When a zirconium monovacancy in m-ZrO2 (charge -3, spin 1/2, about C1 symmetry, nucleus: Zr with 7 O at 2.06 to 2.28 Å, 4.08 Å from the atom with the most spin) is calculated with PBEsol on HSE06 geometries (remark: this charge is never the stable one), the ⁹¹Zr quadrupole coupling constant C_Q is -22.4 MHz and the ∫(ρ↑ − ρ↓) dV over the atom's Voronoi cell is 0.009 electrons. We ran optB88-vdW//rev-vdW-DF2 on the decomposition of chemisorbed or physisorbed AlCl2I to surface-bound AlClI and Cl on Al/Sc-terminated Al3Sc(111) (remark: the same calculation in rev-vdW-DF2 missed its lab check) and found that its intrinsic activation energy of the surface step, from the adsorbed reactant is 0.32 eV and its transition-state energy relative to the gas-phase reactant is -1.89 eV. When gaseous GeCl3(py) (name: trichloro(pyridine)germanium) is calculated with ωB97M-V//ωB97X-D3(BJ) (remark: not checked against measurements), the adiabatic EA with the anion optimized to a complex of weakly interacting fragments is 3.63 eV. When the gas-phase dissociation Si(allyl)H3⁺ → Si(allyl)H2⁺ + H is calculated with ωB97M-V//ωB97X-D3(BJ) (remark: not checked against measurements), the ΔE_diss(0 K) is 1.51 eV. We ran ωB97M-V//ωB97X-D3(BJ) on the exchange reaction HfF4(g) + Al(C2H5)3(g) → Hf(C2H5)F3(g) + Al(C2H5)2F(g) and found that its κ_Eckart (highest TS, 100 °C) is 1, its κ_Eckart (highest TS, 200 °C) is 1, its κ_Eckart (highest TS, 300 °C) is 1 and its κ_Eckart (highest TS, 400 °C) is 1. We ran transition-state theory on ωB97M-V//r2SCAN+rVV10 on the ligand transfer F* + SiCl4 → Cl* + SiFCl3, which hands Cl to a top Zn atom (originally bonded to 4 F and 1 O; already with 1 Cl in place of as many F) on fluorinated ZnO(10-10) in the wurtzite structure, 11.9×10¹⁴ F/cm² (1.34 nm² cell) (remark: r2SCAN+rVV10 missed its lab check on barriers; the surface is metastable, as it has a lower form) and found that its log10(rate/s⁻¹) per free site, from the gas at 1 Torr and 150 °C is -0.1, its log10(rate/s⁻¹) per free site, from the gas at 1 Torr and 250 °C is 0.1, its log10(rate/s⁻¹) per free site, from the gas at 1 Torr and 350 °C is 0.3, its log10 of the rate constant (s⁻¹) from the adsorbed state at 150 °C is 5.1, its log10 of the rate constant (s⁻¹) from the adsorbed state at 250 °C is 6.4 and its log10 of the rate constant (s⁻¹) from the adsorbed state at 350 °C is 7.2. We ran rev-vdW-DF2 on CH3CH2C adspecies on the Si termination of Mo3Si(110) and found that its minimum adsorbate–surface C–Si distance is 1.92 Å, its minimum adsorbate–surface C–Mo distance is 2.12 Å, its max. C-C bond length (adsorbate) is 1.53 Å and its d_max(C-H) within the adsorbate is 1.11 Å. We ran r2SCAN+rVV10 on vacancy-compensated Gd-doped Pca2₁ Hf0.5Zr0.5O2, Gd on 6.25% of cation sites and vacancies on 1.56% of O sites ((001) film at 0% biaxial strain, one quasi-random Hf15Zr15Gd2O63 cell) and found that its V per cation is 33.94 Å^3, its average polar distortion amplitude per anion, measured from the fluorite positions is 0.273 Å and its in-plane film stress, averaged over the two in-plane directions (tensile > 0) is 0.0 GPa. We ran transition-state theory on ωB97M-V//r2SCAN+rVV10 on the reaction O-SiH(NMe2)2* + H2O → O-SiH(NMe2)(OH)* + HNMe2 (co-reactant's ligand exchange; following O-H* + SiH(NMe2)3 → O-SiH(NMe2)2* + HNMe2; the grafted Si is bonded to one O of the surface) on low-cristobalite SiO2(101) with 4.9 single silanol groups per square nanometre (1.63 nm² cell) (remark: r2SCAN+rVV10 missed its lab check on barriers; a higher saddle may lie on the way) and found that its log10(rate/s⁻¹) per free site from the gas at 1 Torr, 100 °C is -2.5, its log10(rate/s⁻¹) per free site from the gas at 1 Torr, 200 °C is -1.8, its log10(rate/s⁻¹) per free site from the gas at 1 Torr, 300 °C is -1.4, its log10(rate/s⁻¹) per free site from the gas at 1 Torr, 400 °C is -1.0, its log10 of the rate constant in s⁻¹ from the adsorbed state at 100 °C is 0.3 and its log10 of the rate constant in s⁻¹ from the adsorbed state at 200 °C is 2.8. When the reaction RuO4 → RuO3* + O* at a full inhibitor layer of aniline (bound by aniline → C6H6N* + ½ H2; 5.4 per nm²) on bare copper(111) (1.48 nm² cell) is calculated with optB88-vdW//r2SCAN+rVV10 (remark: not checked against measurements; the top may be a constrained point on the way into the layer), the transition-state energy referenced to the reactants at infinite separation is 3.21 eV and the TS energy on the inhibited surface relative to that on the uninhibited surface, each at its best site is 5.11 eV. When rhombohedral (R3m) InGaZnO4 in which 6.25% of the Zn is replaced by Lu ([Lu] = 7.7×10²⁰ cm⁻³) (crystal with Ga and Zn in separate layers, periodic array of neutral dopants, at the undoped r2SCAN lattice, no spin-orbit coupling) is calculated with TASK on r2SCAN geometries (remark: not checked against measurements), the Fermi level relative to the conduction band minimum in the rigid-band model of the undoped host with the same number of electrons is 0.918 eV and the rigid-band DOS at E_F of the host at the same n-type carrier concentration is 1.5e+21 per eV per cm³. When Si dangling bond back-bonded to two N and one O near the Si2N2O/Si(001) interface (3.4 Å into the amorphous Si2N2O from interface 2, total charge 0, reaction: Si-F + H2O → Si-OH + HF) is calculated with DFT-r2SCAN (remark: one path at one site in one model; not checked against measurements), the barrier for the forward reaction is 1.50 eV. We ran rev-vdW-DF2 on the reaction CH3CH2CH2CH3* → CH3CH2CH2CH2* + H* on Ru(10-11) (remark: not checked against measurements) and found that its ΔE of reaction with adsorbates at infinite separation is -0.49 eV. We ran DFT-r2SCAN on an O atom (bonded to 1 In, 1 Ga and 2 Zn; 3.91 Å from the defect) at interstitial H (charge -1; as H on metal; nearest metals Ga at 1.6 Å, Ga at 2.6 Å, In at 2.7 Å, Zn at 2.9 Å and Ga at 3.0 Å) in amorphous InGaZnO4 (remark: such values missed their lab check; a learned potential made the glass; usually not the lowest form at this charge) and found that its ¹⁷O quadrupolar coupling constant C_Q is -2.27 MHz and its quadrupole asymmetry parameter η is 0.12. When a Ga atom (bonded to 4 O at 1.79 to 1.95 Å) in gallium zinc oxide (amorphous, 1 Ga per 5 Zn) (defect-free, quenched sample 2) is calculated with HSE06 on r2SCAN geometries (remark: such values missed their lab check; a learned potential made the glass), the nuclear quadrupole coupling constant C_Q of ⁷¹Ga is 30.9 MHz. When one tantalum atom on free-standing monolayer 1H-MoSe2 with a vacancy of one molybdenum and all its six selenium neighbours is calculated with RPBE on r2SCAN+rVV10 geometries (remark: the same calculation in r2SCAN+rVV10 missed its lab check; includes a lasting relaxation of the sheet; the empty opening is metastable), the E_b at the lowest-energy site, relative to the free atom (positive = bound) is 9.34 eV, the transition-state energy for penetration relative to the free atom is -8.40 eV, the energy relative to an adatom on the pristine sheet at its deepest site is -7.63 eV and the energy relative to an adatom on the pristine sheet at the transition state for passing through is -6.70 eV. We ran HSE06 on r2SCAN geometries on an In atom (neighbours O at 2.08, 2.13, 2.14, 2.25, 2.27 and 2.33 Å; nearest metal Ga at 3.18 Å; 4.26 Å from the defect) at an O vacancy holding one H (charge 0; as H on metal; the missing O was bonded to 1 In and 2 Ga; nearest metals In at 1.8 Å, Ga at 1.9 Å, Ga at 2.4 Å, Zn at 2.8 Å and In at 3.0 Å) in a-InGaZnO (In:Ga:Zn = 2:3:1) (remark: a learned potential made the glass; this form is never the stable one in HSE06) and found that its l = 0 component of the spin population in the atom's PAW augmentation sphere is 0.002 electrons, its p spin population ρ_p inside the atom's PAW sphere is 0.001 electrons and its d component of the site-projected spin magnetisation (PAW sphere) is 0.001 electrons. We ran RPBE//rev-vdW-DF2 on CCHCHCHCCHCH2CO* on Rh(211) (remark: the same calculation in rev-vdW-DF2 missed its lab check) and found that its formation energy (gas-phase references: CH4, H2O, H2) is 10.37 eV. When the reaction C3H8(g) → CH(CH3)2* + H* (dissociative adsorption; CH(CH3)2 goes to the Al rest atom and H to the Al adatom) at an adatom and the nearest rest atom (bare Al and bare Al) on clean AlN(0001)-(2×2) surface with Al adatoms (1.00 nm² cell) is calculated with HSE06-D3(BJ)//r2SCAN+rVV10 (remark: not checked against measurements), the adsorption energy before reaction (negative if bound) is -0.36 eV, the energy of reaction, from isolated reactants to product is -0.69 eV and the energy of the product at the best site found, relative to the separated reactants is -0.86 eV. We ran RPBE-D3//r2SCAN+rVV10 on SiMe3(OH) adsorbed on hydroxylated α-Al2O3(0001), with 15.3 bridging OH per nm² (coverage 0.73 per nm², intact) (remark: not checked against measurements) and found that its E_ad (negative values indicate attraction to the surface) is -0.92 eV. When an aluminum-for-zirconium substitution adjacent to hydrogen at an interstitial site in HfZrO4 [Pc] (polar orthorhombic phase, Hf and Zr in alternate (001) planes, charge 0, C1 symmetry) is calculated with DFT-r2SCAN (remark: further local modes may be missing), the hydrogen–oxygen bond distance in the defect center is 0.978 Å, the H···A distance (A = nearest acceptor faced by the defect H, here O) is 1.842 Å and the net spin magnetic moment is 0 μ_B. When wurtzite AlN co-doped with Zn (25% of cation sites) and Sn (25% of cation sites) (stress-free, one quasi-random Al24Zn12Sn12N48 cell, single domain) is calculated with DFT (LDA) (remark: not checked against measurements), the piezoelectric tensor element e33 is 1.41 C m⁻², the piezoelectric tensor element e31 is -0.62 C m⁻², the piezoelectric tensor element e15 is -0.43 C m⁻² and the effective piezoelectric stress coefficient e31,f of a clamped film is -1.08 C m⁻². When aqueous-phase Ge–Cl scission of Ge(OH)3-Cl by H3PO4 (3 further explicit waters, etchant at 1 mol/L, associative path) is calculated with ωB97M-V/SMD//B3LYP-D4 (remark: this method missed its lab check), the electronic energy of the post-reaction complex with respect to the separated reactants is -49.8 kJ mol⁻¹. When La(SH)2 → La(SH) + SH (gas phase) is calculated with r2SCAN-D4//ωB97X-D3(BJ) (remark: not checked against measurements), the bond strength (BDE, 0 K) is 3.75 eV. When the Mo(O)H⁻ + H dissociation channel of isolated Mo(O)H2⁻ is calculated with ωB97M-V//ωB97X-D3(BJ) (remark: not checked against measurements; a ground state's spin is unsure), the ΔE_diss(0 K) is 3.20 eV. We ran LAK on r2SCAN geometries on an H atom (neighbours Zn at 1.72 Å (which has 3 O), In at 2.10 Å (5 O); nearest O at 2.60 and 2.63 Å; H at 1.74 Å) with the most spin in its sphere at an O vacancy holding two H (charge +1; as two H on metals; the missing O was bonded to 4 In and 1 Zn; nearest metals Zn at 1.9 Å, In at 2.4 Å, In at 2.6 Å, In at 2.8 Å and In at 2.8 Å) in indium zinc oxide (amorphous, 5 In per 1 Zn) (remark: a learned potential made the glass; the structure isn't a minimum in HSE06; this form is never the stable one in HSE06) and found that its l = 0 component of the spin population in the atom's PAW augmentation sphere is 0.158 electrons. We ran DFT-r2SCAN on hydrogen at an interstitial site in rhombohedral LaAlO3 (charge -1, atom: Al with 6 O at 1.90 to 1.91 Å, 4.7 Å from the defect) and found that its ground-state partial charge on aluminum from Bader analysis is 2.52 e and its Al Bader charge variation ΔQ with respect to the perfect lattice is 0.00 e. We ran DFT (LDA) on the polar Pca2₁ phase of Hf0.5Zr0.5O2 with 6.25 cat.% Al and 6.25 cat.% Ta (stress-free, one quasi-random Hf14Zr14Al2Ta2O64 cell, uniform polarization reversal through the tetragonal structure) (remark: the same calculation in r2SCAN+rVV10 missed its lab check; the tetragonal structure is distorted; real films switch at far lower fields) and found that its intrinsic coercive field for forward switching, from the steepest slope of the energy path is 12.0 MV/cm and its ideal coercive field from the steepest point of the switching energy profile, backward is 13.9 MV/cm. We ran transition-state theory on optB88-vdW//r2SCAN+rVV10 (no better than guessing on published processes) on the initial uptake of RuO4 after the inhibitor acetic acid (100 Pa; a full layer wherever it stays) on uncovered Ru(0001) compared with a SiOCH surrogate, methylated amorphous SiO2 carrying 2.8 Si-bound CH3 and 1.4 OH per nm² (precursor at 10 Pa) (remark: r2SCAN+rVV10 missed its lab check on sticking probabilities; first steps on ideal surfaces, not a film's selectivity; one patch of a glass that a learned potential made; the limits are for a further step that takes 1 s or no time; the slab may have a lower form; this approach missed its lab check on selectivity; uptake on Ru(0001) is rough; uptake on SiOCH may be too low) and found that its lower limit of log10 of the uptake-rate ratio Ru(0001)/SiOCH at 150 °C is 3.6, its lower limit of log10 of the uptake-rate ratio Ru(0001)/SiOCH at 250 °C is 2.1, its lower limit of log10 of the uptake-rate ratio Ru(0001)/SiOCH at 350 °C is -1.0, its upper limit of the log10 uptake-rate ratio Ru(0001)/SiOCH at 150 °C is 11.1, its upper limit of the log10 uptake-rate ratio Ru(0001)/SiOCH at 250 °C is 3.6 and its upper limit of the log10 uptake-rate ratio Ru(0001)/SiOCH at 350 °C is 5.0. When the reaction Hf(NMe2)4 → Hf(NMe2)3* + NMe2* (Hf(NMe2)4 = tetrakis(dimethylamido)hafnium) at a full inhibitor layer of pyridine (bound by pyridine → C5H4N* + ½ H2; 4.6 per nm²), less one molecule per cell, on bare molybdenum(110) (1.54 nm² cell) is calculated with r2SCAN+rVV10 (remark: not checked against measurements), the transition-state energy referenced to the reactants at infinite separation is 1.23 eV, the activation barrier from the adsorbed state is 1.95 eV, the TS energy on the inhibited surface relative to that on the uninhibited surface, each at its best site is 4.43 eV and the ΔE_rxn (separated reactants → adsorbed products) is -0.32 eV. We ran r2SCAN+rVV10 on a freestanding (100)-oriented HfO2 thin film 6 cation layers thick, cut from the ferroelectric orthorhombic Pca2_1 phase (polar axis c, with 2 H2O taken up on each face per 25 Å² cell) (remark: not checked against measurements) and found that its surface excess stress parallel to the cell edge of length 5.01 Å (positive values indicate tension) is 0.48 N/m, its surface stress ⊥ 5.01 Å cell edge (+ tensile, − compressive) is -1.31 N/m and its abs. shear surface stress (along the 5.01 Å cell axis) is 1.34 N/m. We ran RPBE + a wind-force scattering model on the impurity-diffusion jump of one cobalt atom into a neighboring aluminum vacancy in Al [Fm-3m] (2.83 Å jump with fractional vector 0, 0.5, 0.5) (remark: the same calculation in r2SCAN missed its lab check; the functionals differ widely) and found that its electron-wind coefficient K = Z*_wind ρ for current along the jump (negative for a push along the electron flow) is -712 uOhm cm.